Simulation summary

Within LDA, the MgAg2TiS4(100) surface [I-4] (14.1 Å thick film) (remark: doubtful: it includes the strain energy of another functional's geometry) is found to have a surface energy σ of 0.64 J m⁻².
SrPt2InSb [P21/m] was studied in HSE06, where its computed band-gap energy equals 0.00 eV.
A neutral Ti vacancy in Ti2WNi [Fm-3m] (32-atom cell) was studied in PBEsol, where its electronic DOS in a window of about ±0.4 eV centered on the Fermi energy equals 0.874 states/eV per atom.
Within r²SCAN, the CdHg4Se2Te3(11-20) surface [R3m] (6.8 Å thick film) is found to have an average nearest-neighbor distance of 2.715 Å, a slab thickness d between the centres of the outermost atoms of 5.123 Å and a minimum nearest-neighbour distance of 2.611 Å.
La3W2N6 [I4/mmm] was studied in N12 (remark: doubtful: it includes the strain energy of another functional's geometry), where its ΔEf equals -1.03 eV per atom.
Within PBEsol, a film with its surfaces parallel to the (100) planes of YNiSiN (film thickness ~7 Å, plane indexed on the ordered lattice) is found to have an E_vac − EF of 3.64 eV.
Within PET-MAD-S 1.6 (machine-learned potential), the RbLiSe(100) surface [P4/nmm] (11.4 Å thick film) is found to have a surface energy σ of 0.40 J m⁻².
In2Al2PSb2As [Cmm2] was studied in PBEsol (remark: doubtful: the gap is so narrow that the bands may be inverted), where its electron effective mass equals 0.05 m_e.